Simulation summary

dimerized Ge(100) (2×1) fully covered by OH/H pairs, one per dimer, with the OH groups in line along one side of the row, Cl atom (bonded to Ge of the surface; accepting an H bond from O) of reacted ZrCl4 (split into Cl3HOZr (with OH from the slab, on O) and Cl (on Ge)), θ = 0.78 nm⁻² by PBEsol ΔSCF on r²SCAN+rVV10 geometries (remark: its lab check passed, but had no case like this; other products may be lower) => EB(Cl 2p3/2) (adsorbate-free surface E_vac = 0, calibrated to one experimental line) 203.40 eV
clean (110) surface of InAs, reaction NH3 → NH2* + H* (dissociative adsorption), A = 1.57 nm² per surface cell by rev-vdW-DF2//r²SCAN+rVV10 (remark: not checked against measurements) => precursor-state adsorption energy before reaction (negative = bound) -0.99 eV, reaction energy relative to the separated reactants 0.63 eV, E_rxn at the most stable site found (product vs. separated reactants) 0.30 eV
α-In2Se3-type monolayer of AlGaSe3 (Se-Al-Se-Ga-Se from the bottom), AbBaC-stacked and polar, strained to the lattice of the polar form, which has its tetrahedral metal below by DFT (r2SCAN) (remark: not checked against measurements) => total energy referenced to the polar state -5.40 meV per 5-atom cell
PtAl2 [Fm-3m], C1 (fluorite) structure, hydrostatic pressure held at 8 GPa, pulled along [100] with the remaining stresses relaxed to that hydrostatic state, stress and strain zeroed after pressurization by DFT (r2SCAN) (remark: past the first instability in r2SCAN) => ΔV/V0 at 10% tensile strain 1.6 %, ΔV/V0 at 12.5% tensile strain 1.8 %, ΔV/V0 at 15% tensile strain 2.1 %, ΔV/V0 at 17.5% tensile strain 2.5 %, ΔV/V0 at 20% tensile strain 2.8 %, ΔV/V0 at 22.5% tensile strain 3.3 %
gas-phase activation of HF by Rh(acac)(CO) to give the oxidative-addition product RhH(acac)F(CO), acac: acetylacetonate by PW6B95-D3(BJ)//ωB97X-D3(BJ) (remark: the same calculation in ωB97M-V missed its lab check on activation energies) => enthalpic barrier at 298 K from infinitely separated reactants along the singlet reaction path 19.5 kJ mol⁻¹
Si–Ge bond cleavage in Si(GeH3)(OH)2-GeH3 (a cluster model of SiGe) by F⁻ in aqueous solution, explicit solvation by 6 further H2O, 1 mol dm⁻³ etchant, by an associative mechanism by ωB97M-V/C-PCM//B3LYP-D4 (remark: this method missed its lab check; ωB97M-V's barriers for Ge and SiGe are far above those from measured etch rates) => Gibbs free energy barrier at 25 °C (largest rise from the reactants or any preceding minimum) 24.5 kJ mol⁻¹, log10(k_Eyring/s⁻¹) per bond at 25 °C with 1 mol/L etchant 8.5
reduced-density amorphous InGaZnO4 (ρ = 4.75 g cm⁻³), O atom (of a hydroxyl; neighbours Zn at 1.98 Å (which has 4 O), Zn at 2.10 Å (3 O), In at 2.44 Å (5 O); H at 0.976 Å; 0.98 Å from the defect) at two interstitial H from a split H2 (charge 0; as one H on metal and a hydroxyl; the metals nearest to either H are In at 1.7 Å, Zn at 2.4 Å, Zn at 2.4 Å, In at 2.8 Å and Zn at 3.4 Å) by r²SCAN ΔSCF (remark: a learned potential made the glass; the structure isn't a minimum in HSE06) => O 1s BE shift vs. mean O BE of the defect-free film 1.75 eV
Si–Si bond breaking by F⁻ attack on SiH(SiH3)2-SiH3 in water (cluster model for Si), explicit solvation by 2 further H2O, 1 mol dm⁻³ etchant, by an associative mechanism by ωB97M-V/SMD//B3LYP-D4 (remark: this method missed its lab check) => Gibbs free energy of the reactant complex relative to the separated reactants at 25 °C 24.6 kJ mol⁻¹, G(TS1) − G(separated reactants) for Si–F formation at 25 °C 47.3 kJ mol⁻¹, ΔG for forming the first intermediate, an adduct, from the separate reactants at 25 °C 40.4 kJ mol⁻¹, G(TS2) − G(separated reactants) for the Si–Si bond-breaking step at 25 °C 94.4 kJ mol⁻¹, G_rel of intermediate 2 after bond scission and attachment of a new group to the center (25 °C, reference: separated reactants) 79.9 kJ mol⁻¹, relative Gibbs energy of TS3 at 25 °C (Si-O bond formation and H transfer, separated reactants = 0) 92.6 kJ mol⁻¹
aqueous oxidation of the Si-Si bond of SiH-Si at a corner of a ten-atom cage cut from silicon and capped with H, as on a (111) face (a cluster model of silicon) by H2SO5, one-step oxidation mechanism, with 3 additional explicit waters, etchant as a preformed complex at 1 M by r²SCAN-D4/SMD//B3LYP-D4 (remark: this method missed its lab check) => Gibbs free energy of the reactant complex relative to the separated reactants at 25 °C 32.0 kJ mol⁻¹, ΔG‡ relative to separated reactants for 2 Si-O bonds forming, Si-Si bond breaking, O-O bond breaking and 2 H transfers, 25 °C 96.0 kJ mol⁻¹, ΔGPC relative to isolated reactants (T = 25 °C) -422.2 kJ mol⁻¹
4H-SiC, Ti–P complex (Ti(Si)–P(C)), on the quasi-cubic site of C and the quasi-cubic site of Si, net spin 0 μB at charge +1 and 1 μB at charge 0 by DD-r²SCAN (remark: such values missed their lab check) => emission bandwidth at 0 K for electron capture by a center of charge +1 0.39 eV, free-to-bound emission linewidth at 0 K (hole capture in charge state 0) 0.39 eV
a-Si:H with C_H = 10 at.% (simulation cell: H12Si108), one Xe atom, most stable site in a single supercell, center 2.47 Å from the nearest unperturbed host atom, shortest guest–host distance d(Xe–H) = 2.77 Å, static by r²SCAN+rVV10 (remark: a learned potential made the glass) => ω_harm of the guest (highest mode, fixed host) 80 cm⁻¹, harmonic vibrational frequency of the guest's 2nd highest mode with the glass atoms frozen 60 cm⁻¹, harmonic vibrational frequency of the guest's 3rd highest mode with the glass atoms frozen 40 cm⁻¹
Hf_Ta defect at a depth of 0.6 Å in N-terminated ε-TaN(10-11) by BEEF-vdW on rescaled rev-vdW-DF2 geometries (remark: the same calculation in rev-vdW-DF2 missed its lab check on pure metals) => E_f(Hf_Ta) with respect to solid Hf and Ta -1.37 eV, seg. energy (ref. like site at depth 3.7 Å, negative favors this site) -0.11 eV
ScAl [Pm-3m], B bound to the Al vacancy, B coordinated by 8 Sc and 6 Al, vacancy formation energy included, B referenced to α-rhombohedral boron and removed Al to elemental Al by PBEsol on rescaled r²SCAN geometries (remark: not checked against measurements) => heat of solution without zero-point correction 1.67 eV
zinc blende InP [F-43m], Ar(i) migration, path: the lowest for long-range travel, charge 0 by hybrid DFT (HSE06) (remark: a rival form or path lies close; the same calculation in r2SCAN missed its lab check) => lowest principal value of the migration dipole tensor, P_saddle − ⟨P_ground⟩ with the ground state averaged over its orientations (positive when it dilates the lattice) -1.5 eV, middle principal value of the elastic dipole difference between the transition state and the orientational average of the ground state, positive for expansion -0.8 eV, maximum eigenvalue of the elastic dipole difference P_saddle − ⟨Pgs⟩, with ⟨ ⟩ the average over orientations (positive = expansive) 9.4 eV
amorphous phase of In-Ga-Zn-O with 10:1:1 cation stoichiometry, H atom (neighbours In at 1.76 Å (which has 5 O); nearest O at 2.68 and 2.83 Å) at interstitial H (charge -1; as H on metal; nearest metals In at 1.8 Å, Zn at 2.7 Å, In at 2.9 Å, In at 3.3 Å and Ga at 3.3 Å) by HSE06 on r²SCAN geometries (remark: such values missed their lab check, which had only other elements; a learned potential made the glass; the structure isn't a minimum in HSE06; usually not the lowest form at this charge) => nuclear quadrupole coupling constant C_Q of ²H 0.054 MHz, EFG asymmetry parameter η 0.06
reaction Mo(C6H6)2* + O* → Mo(cyclo[CCHCHCHCHCH])(C6H6)* + OH* on Mo(110) precovered with 9.1 O per nm², in-plane cell area 1.75 nm² by harmonic transition-state theory on optB88-vdW//rev-vdW-DF2 (remark: the same calculation in rev-vdW-DF2 missed its lab check on clean surfaces' barriers; the barrier may be far too high, as the path may not begin at the reactant's lowest pose; may be too fast, as any rise to the separated fragments isn't counted) => 200 °C forward rate constant per site at unit coverages, log10(k/s⁻¹) -1.6, 300 °C forward rate constant per site at unit coverages, log10(k/s⁻¹) 0.9, 400 °C forward rate constant per site at unit coverages, log10(k/s⁻¹) 2.7
monoclinic HfO2 [P21/c], Li–Al complex (Li(i)–Al(Hf)), q = 0 by DFT (r2SCAN) (remark: such values missed their lab check) => initial-state ΔEB(O 1s) w.r.t. perfect crystal (one atom at r = 2.8 Å from defect center, higher-valued of 2 site types at this r) 0.20 eV, initial-state ΔBE(O 1s) vs. defect-free crystal (single atom at r = 3.0 Å from defect center) 0.10 eV, initial-state ΔBE(O 1s) vs. defect-free crystal (single atom at r = 3.8 Å from defect center) -0.02 eV, initial-state ΔBE(O 1s) vs. defect-free crystal (single atom at r = 5.3 Å from defect center) -0.15 eV, initial-state ΔBE(O 1s) vs. defect-free crystal (single atom at r = 5.9 Å from defect center) -0.16 eV
amorphous phase of In-Ga-Zn-O with 2:1:3 cation stoichiometry, Zn atom (bonded to 5 O; 3.39 Å from the defect) at an O vacancy holding one H (charge +1; as H on metal; the missing O was bonded to 1 In and 2 Zn; nearest metals Zn at 1.8 Å, In at 2.0 Å, Zn at 2.6 Å, Zn at 3.4 Å and Zn at 3.4 Å) by DFT (r2SCAN) (remark: such values missed their lab check; a learned potential made the glass) => ⁶⁷Zn quadrupolar coupling constant C_Q 11.1 MHz, EFG asymmetry parameter η 0.88
amorphous Si3N4 with 4.3 NH2 and 4.3 NH per nm², band of the antisymmetric N-H stretch of hydrogen-bonded NH2 bonded to Si (one mode per cell) at the reacting site before the step N-H* + Hf(NMe2)4 → N-Hf(NMe2)3* + HNMe2, 1.2 nm² cell by DFT-PBEsol (remark: not checked against measurements; one small patch, and a learned potential made the glass) => infrared intensity I⊥ (per cell, field perpendicular to the surface plane) 2.4 km/mol
sapphire (Al2O3), substitutional Te impurity at the O site, spin magnetic moments of 1 and 0 μB in charge states +3 and +2, respectively, metastable in charge state +3 by hybrid DFT (HSE06) (remark: one charge is never the lowest (negative U); such barriers missed their lab check, and real ones can be far lower) => classical barrier for hole capture at charge state +2 (configuration-coordinate diagram) 0.19 eV, Marcus barrier for hole capture in charge state +2 0.12 eV
amorphous Ga-Zn oxide (Ga:Zn = 1:5), O atom (neighbours Ga at 1.81 Å (which has 4 O), Zn at 1.91 Å (4 O), Zn at 2.01 Å (4 O)), defect-free, quenched sample 2, 1 eV broadening, energy scale calibrated to ZnO's measured peak by r²SCAN with half a core hole (remark: such values missed their lab check; a learned potential made the glass) => photon energy at which the O K-edge absorption cross section first reaches 0.25 Mb 532.06 eV, center of gravity of the O K-edge absorption from 528 to 548 eV 538.74 eV, O K-edge XAS peak position (only peak) 536.9 eV
Al3Zr [I4/mmm], interstitial N next to a vacancy of Zr, D023 structure by DFT (r2SCAN) (remark: another form has nearly the same energy) => relaxation volume in a 200-site supercell -3.9 Å^3, nearest defect atom–Al distance 1.94 angstrom, N defect to vacant-site-center distance 1.91 angstrom, Bader charge of the N defect atom -2.74 e
(110) surface of aluminum, initially bare, with 2.2 oxygen atoms added per square nanometer, recoil ejection of AlO from the surface, AlO with its shared ligands kicked outward normal to the surface, its Al bonded to 6 surface Al and 1 surface O atoms, its O atoms making 2 bonds to surface Al, Al 1.29 Å under the uppermost atom, 0.90 nm², 0 K, one run at 8.59 eV recoil, fragment being the kicked atoms carrying any ligands that held on, minus any that split away by r²SCAN molecular dynamics => peak restoring force F_max on the ejecting fragment 4.49 eV/Å, fragment rise at F_max 0.61 angstrom
hydroxyl-terminated β-Ga2O3(010), 5.8 terminal OH and 5.8 bridging OH per nm², reaction O-In(NMe2)2* + H2O → O-In(NMe2)(OH)* + HNMe2 (co-reactant's ligand exchange; following O-H* + In(NMe2)3 → O-In(NMe2)2* + HNMe2; the grafted In is bonded to one O and two OH of the surface), A = 1.37 nm² per surface cell by r²SCAN+rVV10 (remark: this method missed its lab check on barriers; a barrierless path may exist; a higher saddle may lie on the way; other bonds change too; the path ends above the lowest product, and the step's own rise may be far lower; the saddle covers only a later part of the step) => overall kinetic barrier for reaction and desorption (largest cumulative climb between any state and a later one) 1.29 eV
surface reaction Si2H6(ads) → 2 SiH3(ads) on Si-terminated tetragonal WSi2(112) with 12.9 O per nm² coadsorbed, in-plane cell area 1.24 nm² by optB88-vdW//rev-vdW-DF2 (remark: not checked against measurements; the surface itself rearranges; may include a further rebuilding of the surface) => ΔE_rxn (species adsorbed separately) -0.07 eV
tetragonal P42/nmc Hf0.5Zr0.5O2 with Zn substituting 3.12% of the cation sites and charge-compensating vacancies on 1.56% of the O sites, epitaxially strained to the (001) plane of the polar phase at 0% biaxial strain, in its own lowest-energy orientation, single Zr16Hf15ZnO63 SQS by HSE06 on r²SCAN+rVV10 geometries (remark: the same calculation in r2SCAN+rVV10 missed its lab check) => energy above the polar Pca2_1 film 38.6 meV per formula unit
reaction Ti(N(CH3)2)3* → Ti(N(CH3)2)2* + N(CH3)2* on Si/Ti-terminated C54-TiSi2(131) (axes a < b < c) by harmonic transition-state theory on r²SCAN+rVV10//rev-vdW-DF2 (remark: the same calculation in rev-vdW-DF2 missed its lab check on barriers) => log10 of the rate constant of the forward reaction in s⁻¹ at 200 °C -0.2, log10 of the rate constant of the forward reaction in s⁻¹ at 300 °C 2.0, log10 of the rate constant of the forward reaction in s⁻¹ at 400 °C 3.6, lg(k_rev/s⁻¹) at 300 °C, site-normalised, unit coverages -0.9
BP:Te (F-43m, [Te] = 2.7×10²¹ cm⁻³, 6.25% of the P sublattice), periodic dopants in the neutral charge state, lattice vectors of the r2SCAN-relaxed undoped host, spin-orbit effects omitted by DFT (r2SCAN) (remark: not checked against measurements) => ΔE_VBM (doped minus undoped, host cores aligned) -0.090 eV, Bloch character retained by the valence band edge 98 %, tellurium character of the valence band edge 4.9 %, doping-induced conduction band edge shift (aligned at the host cores) -0.175 eV, fraction of spectral weight preserved at the conduction band edge 99 %, percentage contribution of tellurium to the conduction band minimum (CBM) 8.5 %
bare GaN (10-10) substrate, C atom (bonded to O and 2 C) of intact adsorbed acetylacetone (enol), θ = 1.01 nm⁻² by r²SCAN ΔSCF on r²SCAN+rVV10 geometries (remark: not checked against measurements; at best metastable, as a reacted form is lower) => initial-state part of the C 1s shift (relative to C bonded to O and 2 C in gaseous Hacac, 1.25, 1.43 and 1.50 Å from its heavy neighbours) 1.01 eV
O interstitial near the amorphous HfO2/amorphous In2O3 interface, 0.0 Å into the amorphous HfO2 from interface 1, bonded to 1 Hf + 2 O at charge +2, bonded to 2 Hf + 1 In at charge -2, Fermi level at the VBM of amorphous In2O3, against O2 molecules by HISS (remark: one site in one model; not converged with the cell's size; not checked against measurements) => formation energy of the defect with charge q = +2 -2.18 eV, formation energy of the defect with charge q = -1 3.51 eV
short-circuited Mo(110)/HfO2(001)/Mo(110) capacitor with a polar Pca2_1 film, 8 cation planes thick, bcc Mo strained to fit the film, abrupt single-domain model, polarization counted from cubic fluorite, with 1/2 O removed for each outermost cation at its top interface by LDA on r²SCAN+rVV10 geometries (remark: not checked against measurements; such voltages were far off in lab checks, mostly with the wrong sign) => top-minus-bottom electron barrier asymmetry at D = 0, expressed as a voltage -0.69 V
bare Si(111), with adatoms and rest atoms (2×2), In atom (in CH3In; bonded to C, and to 2 Si of the surface) of reacted InMe3 (split into CH3In (on Si) and 2 × CH3 (on Si)), coverage 0.65 per nm² by HSE06 ΔSCF on r²SCAN+rVV10 geometries (remark: its lab check passed, but had no case like this; the real surface's full reconstruction is left out; its calibration, in a metal, may not carry over; other products may be lower) => EB(In 3d5/2) (adsorbate-free surface E_vac = 0, calibrated to one experimental line) 448.58 eV